At the r²SCAN+rVV10 level, CaLa3ON3 (space group Pmm2) shows a D_calc of 6.08 g/cm3, an E_compound − E_competing phases of 48 meV/atom and a cohesive energy per atom of 5.98 eV atom⁻¹. According to Boltzmann equation in r²SCAN, Na5Br2Cl3 (space group R-3m) (temperature: 300) has an average lattice thermal conductivity at 300 K (r2SCAN) of 1.98 W/m·K, a lattice thermal conductivity along the least conductive direction at 300 K (BTE, r2SCAN) of 1.56 W/m·K, a κL anisotropy (max/min) at 300 K from the r²SCAN phonon BTE of 1.41, a r2SCAN BTE mode-averaged phonon linewidth normalized by frequency at 300 K of 4.5 % and a r2SCAN BTE coherent share of κ_lat at 300 K of 13 %.